We ran HSE06 on AuSnSb (F-43m, No. 216) and found that its calculated bandgap is 0.00 eV.
When BeInAlSe3S (P1, No. 1) is calculated with r2SCAN, the cell volume per atom is 23.4 Å³/atom.